Computed values

Task: estimate the r²SCAN+U shifted to the HSE06 gap result for Rb4Mg3VF12 (space group Im-3m, #229).
Answer: energy at which direct absorption first reaches 10 per micrometre 9.68 eV, linear absorption coefficient (direct transitions, 589 nm) 0.00 per μm and limiting efficiency of a 0.5-micrometre-thick solar cell based on the direct absorption spectrum 0.0 %

Q: What does r2SCAN give for ordered CaMg0.5Zn1.5Al2 (space group P-4m2, #115)?
A: The absolute value of eQV_zz/h at the magnesium nucleus is 4.68 MHz and the highest-frequency Mg NQR line is 1.40 MHz.

Q: What does r2SCAN give for Zr2Zn16Al (space group R3m, #160)?
A: The L* is 80, the CIELAB red-green coordinate a* is 2, the CIE b* is -1 and the C* is 2.

Q: What does r²SCAN+rVV10 give for C6H4PbS2 (space group P2_1/c, #14)?
A: The shortest C–H bond length is 1.08 Å, the closest C–C contact distance is 1.39 Å, the shortest C–S bond length is 1.77 Å and the shortest Pb–S bond length is 2.85 Å.

Q: What does r2SCAN give for Y12Ru3In2 (space group I4/mmm, #139)?
A: The saturation magnetization is 0.032 T and the spin polarization ratio at the Fermi level is 18 %.

Task: estimate the HSE06 result for MgVSi2O6 (space group C2/c).
Answer: calculated band gap 3.10 eV

Q: What does r2SCAN give for HfPdIn (space group P-62m, #189)?
A: The ħω_p is 2.53 eV, the root-mean-square Fermi velocity is 3.56 ×10⁵ m/s, the ρ_0λ product is 29.9 ×10⁻¹⁶ Ω m², the ħω_p,min is 0.84 eV, the maximum plasma frequency is 4.21 eV and the product of bulk resistivity and mean free path (ρ_0λ) along the optimal axis is 11.0 ×10⁻¹⁶ Ω m².

Q: What does r2SCAN give for Er3Ni13B2 (space group P6/mmm, #191)?
A: The mean Er Bader volume is 14.3 Å3, the mean Ni Bader volume is 12.6 Å3 and the mean B Bader volume is 7.6 Å3.

Q: What does r2SCAN give for Pd8SbTe2 (space group C2/m)?
A: The shortest Pd–Te bond length is 2.61 Å and the shortest Pd–Sb bond length is 2.71 Å.

Task: estimate the r²SCAN+rVV10 shifted to the HSE06 gap result for (N2H6)(BF4)2 (space group P-1, #2).
Answer: zero-frequency electronic refractive index 1.39, optical permittivity ε_opt 1.94, refractive index at 589 nm 1.40, birefringence in the long-wavelength limit 0.018, Δn(589 nm) 0.018 and Abbe coefficient 140

Q: What does r²SCAN+U give for Li2Mn3TeO8 (space group C2/c)?
A: The formation enthalpy is -1.90 eV per atom.

Task: estimate the r²SCAN+rVV10 result for Ba2In2Bi2Sb (space group C2/m, #12).
Answer: density of states at the Fermi energy including spin-orbit interaction 0.31 per eV per atom

Q: What does r2SCAN give for TiMn2Pt8 (space group C2/m, #12)?
A: The 3d-projected electron count per Ti site in the occupied bands is 2.7, the occupied Ti 3d band centre relative to E_F is -2.90 eV, the 3d-projected electron count per Mn site in the occupied bands is 5.5, the occupied Mn 3d band centre relative to E_F is -3.10 eV, the 5d-projected electron count per Pt site in the occupied bands is 9.0 and the occupied Pt 5d band centre relative to E_F is -3.55 eV.

Q: What does r2SCAN give for ScTi2TaC4 (space group I4/mmm, #139)?
A: The L* is 73, the CIELAB red-green coordinate a* is -1, the CIE b* is 3 and the C* is 3.

Task: estimate the r2SCAN result for Y2Ir5GaB2 (space group P4/mbm).
Answer: K_0 219 GPa

Task: estimate the r²SCAN+U result for Na3Fe(SO4)3 (space group R-3, #148).
Answer: elastic shear modulus 19.6 GPa, elastic modulus (E) 51.4 GPa, Poisson ratio 0.31, ρ_calc 2.91 g cm⁻³, hydrostatic bulk modulus 44.8 GPa and universal anisotropy factor A_U 1.0

Q: What does r²SCAN+U+rVV10 give for Cs2CrBr2Cl4 (space group Fmmm, #69)?
A: The density of states at the Fermi level is 0.65 per eV per atom.

Q: What does r²SCAN+rVV10 give for La5PdTe4 (space group I4/mmm)?
A: The ρλ along the worst axis is 30.1 ×10⁻¹⁶ Ω m².

Q: What does r²SCAN+rVV10 give for CuIn5Te8 (space group P-42m, #111)?
A: The 3d-projected electron count per Cu site in the occupied bands is 9.8, the normalized first moment of the occupied Cu 3d projected density of states about the VBM is -1.74 eV, the 5s-projected electron count per In site in the occupied bands is 1.1, the normalized first moment of the occupied In 5s projected density of states about the VBM is -6.25 eV, the 5p-projected electron count per In site in the occupied bands is 1.7 and the 5s-projected electron count per Te site in the occupied bands is 1.7.

Q: What does r²SCAN shifted to the HSE06 gap give for TlBa3IrO6 (space group R-3c)?
A: The zero-frequency electronic refractive index is 2.65, the optical permittivity ε_opt is 7.01, the birefringence in the long-wavelength limit is 1.040, the Δn(589 nm) is 0.175, the energy at which direct absorption first reaches 1 per micrometre is 1.48 eV and the calculated absorption threshold measured from the band-gap energy is 0.19 eV.

Task: estimate the r²SCAN shifted to the HSE06 gap result for RbLaF4 (space group Pnma, #62).
Answer: refractive index for 589 nm light polarised parallel to the a-axis 1.52, RI at 589 nm (along b) 1.53 and index of refraction for c-polarized light (589 nm) 1.52

Q: What does r2SCAN give for V5Co (space group Cmmm, #65)?
A: The main component V_zz of the EFG tensor at Co is 3.23 ×10²¹ V/m², the asymmetry parameter of the electric field gradient at Co is 0.75, the absolute value of eQV_zz/h at the cobalt nucleus is 32.8 MHz and the highest-frequency Co NQR line is 6.61 MHz.

Q: What does r²SCAN+rVV10 shifted to the HSE06 gap give for RbK2AlAs2 (space group Ibam, #72)?
A: The zero-frequency electronic refractive index is 2.49, the optical permittivity ε_opt is 6.22, the refractive index at 589 nm is 2.94, the birefringence in the long-wavelength limit is 0.074, the Δn(589 nm) is 0.134 and the energy at which direct absorption first reaches 1 per micrometre is 1.59 eV.

Q: What does r2SCAN give for Sr5CaMg6 (space group Immm, #71)?
A: The mean Sr Bader volume is 25.5 Å3, the mean Ca Bader volume is 19.3 Å3 and the mean Mg Bader volume is 47.5 Å3.